{"compound": "clean Cu(110)", "system": "bis(ethylcyclopentadienyl)ruthenium adsorbed, cell footprint 1.08 nm², gas pressure set to 10 Pa", "method": "transition-state theory on r2SCAN+rVV10", "remark": "crowded by its periodic images", "log10 of the equilibrium fractional coverage by the intact molecule, ignoring reactions (250 °C)": -0.9}
{"compound": "amorphous HfO2 with 6.7 OH per nm²", "system": "reaction O-H* + HfCp(OMe)3 → O-Hf(C5H5)(OMe)2* + MeOH (HfCp(OMe)3 = (cyclopentadienyl)trimethoxohafnium) at a full inhibitor layer of acetic acid (bound by AcOH + OH* → C2H3O2* + H2O; 6.7 per nm²), less one molecule per cell,, 1.19 nm² cell, gas at 10 Pa", "method": "transition-state theory on optB88-vdW//r2SCAN+rVV10", "remark": "not checked against measurements; a spectator ligand has slipped on or left its metal; an unconfirmed saddle; one patch of a glass that a learned potential made; other bonds change too; with estimated vibrations", "Arrhenius activation energy of the reaction from the adsorbed state (250 °C) [eV]": 0.62, "log10 of the rate constant of the reaction from the adsorbed state in s⁻¹ (250 °C)": 1.1, "log10 of the reverse rate constant in s⁻¹ (250 °C)": 9.8, "log10 of the reaction probability per collision (250 °C)": -9.0}
{"compound": "clean Ru(0001)", "system": "bis(cyclopentadienyl)cobalt adsorbed on a full inhibitor layer of (dimethylamino)trimethylsilane (bound by SiMe3(NMe2) → SiC5H14N* + ½ H2; 1.9 per nm²), less one molecule per cell,, cell footprint 1.57 nm², gas pressure set to 10 Pa", "method": "transition-state theory on r2SCAN+rVV10", "remark": "not checked against measurements; with estimated vibrations", "log10 of the equilibrium fractional coverage by the intact molecule, ignoring reactions (250 °C)": 0.0}
{"compound": "a-Si3N4 with an areal density of 4.3 per nm² for NH2 and 4.3 per nm² for NH", "system": "reaction N-H* + Cu(hfac)2 → N-Cu(hfac)* + Hhfac (Cu(hfac)2 = bis(hexafluoroacetylacetonato)copper), 2.33 nm² supercell", "method": "optB88-vdW//r2SCAN+rVV10", "remark": "not checked against measurements; its edge-sharing tetrahedra may be unusually reactive; one patch of a glass that a learned potential made; the slab has a lower form", "reaction energy (from the separated reactants to the adsorbed products) [eV]": -0.93, "reaction energy (from the separated reactants to the separated products) [eV]": 0.09, "desorption energy of the gaseous product [eV]": 1.02}
{"compound": "TiN(111) covered by a complete O layer continuing the N sublattice, with H on one third of the O atoms", "system": "reaction O-H* + Hf(OtBu)4 → O-Hf(OtBu)3* + tBuOH (Hf(OtBu)4 = tetrakis(tert-butoxo)hafnium), 1.62 nm² supercell", "method": "r2SCAN+rVV10", "length of the new Hf-O bond in the product [Å]": 1.99}
{"compound": "clean W(110)", "system": "MoCl5 adsorbed on a full inhibitor layer of pinacolborane (bound by HBpin → BC6H12O2* + ½ H2; 2.7 per nm²), 1.48 nm² supercell", "method": "r2SCAN+rVV10", "remark": "it binds more strongly between the inhibitors; the adsorbed precursor is ionized, so this holds only at about one per cell", "shortest distance from the molecule's Cl to an inhibitor's H [Å]": 2.38, "net Bader charge of the adsorbed molecule [e]": -0.87}
{"compound": "O-Ru(C5H5)*-bearing amorphous Al2O3 (7.2 OH per nm²) from O-H* + Ru(C5H5)2 → O-Ru(C5H5)* + C5H6", "system": "reaction Ru(C5H5)* + H2 → RuH(C5H5)* + H* (with that H on an atom that held the fragment), 1.11 nm² supercell", "method": "r2SCAN+rVV10", "remark": "one patch of a glass that a learned potential made; the slab has a lower form", "length of the new H-O bond in the product [Å]": 0.97, "length of the new Ru-H bond in the product [Å]": 1.66}
{"compound": "bare β-Mo2N(001)", "system": "(dimethylamino)trimethylsilane adsorbed, 1.44 nm² supercell", "method": "RPBE//r2SCAN+rVV10", "remark": "not checked against measurements; its electronic state is in doubt; r2SCAN+rVV10's magnetism here may be an artefact; the slab has a lower form", "molecular adsorption energy (negative if bound) [eV]": 0.52}
{"compound": "clean Ir(111)", "system": "bis(cyclopentadienyl)ruthenium adsorbed, 1.02 nm² supercell", "method": "RPBE//r2SCAN+rVV10", "remark": "not checked against measurements; crowded by its periodic images; the adsorbed molecule has a nearly broken bond", "molecular adsorption energy (negative if bound) [eV]": 0.31}
{"compound": "amorphous SiO2 with a methylated surface, used as a model of SiOCH, having 2.8 Si-CH3 and 1.4 OH per square nanometer", "system": "reaction O-[C3H9Si]* + NiCp2 → O-Ni(C5H5)* + [C3H9Si]C5H5 (NiCp2 = bis(cyclopentadienyl)nickel) at a full inhibitor layer of (dimethylamino)trimethylsilane (bound by SiMe3(NMe2) + H* → SiC3H9* + C2H7N; 0.7 per nm²), cell footprint 1.45 nm², gas pressure set to 10 Pa", "method": "transition-state theory on HSE06-D3(BJ)//r2SCAN+rVV10", "remark": "not checked against measurements; an unconfirmed saddle; its electronic state is in doubt; one patch of a glass that a learned potential made; the separated products may be too high; the slab may have a lower form; with estimated vibrations", "log10 of the net rate per site in s⁻¹, ignoring competing reactions (150 °C)": -28.0, "log10 of the net rate per site in s⁻¹, ignoring competing reactions (250 °C)": -22.7, "log10 of the net rate per site in s⁻¹, ignoring competing reactions (350 °C)": -19.0}